First-principles data

1. OH-terminated amorphous SiO2 (4.1 OH nm⁻²), trimethylaluminium adsorbed on a full inhibitor layer of (dimethylamino)trimethylsilane (bound by SiMe3(NMe2) + H* → SiC3H9* + C2H7N; 2.8 per nm²), cell footprint 1.45 nm²: transition-state theory on rev-vdW-DF2//r2SCAN+rVV10 (remark: not checked against measurements; one patch of a glass that a learned potential made; the slab has a lower form; with estimated vibrations) molecular desorption activation energy from the local Arrhenius slope at 250 °C 0.35 eV, lg(k_des/s⁻¹), molecular desorption, T = 150 °C 11.7, lg(k_des/s⁻¹), molecular desorption, T = 250 °C 12.5, lg(k_des/s⁻¹), molecular desorption, T = 350 °C 13.0
2. a-Si3N4 with 4.3 NH2/nm² and 4.3 NH/nm², butylamine adsorbed, cell footprint 1.16 nm²: transition-state theory on rev-vdW-DF2//r2SCAN+rVV10 (remark: not checked against measurements; one patch of a glass that a learned potential made; the slab has a lower form) molecular desorption activation energy from the local Arrhenius slope at 250 °C 0.68 eV, lg(k_des/s⁻¹), molecular desorption, T = 150 °C 10.4, lg(k_des/s⁻¹), molecular desorption, T = 250 °C 11.9, lg(k_des/s⁻¹), molecular desorption, T = 350 °C 12.9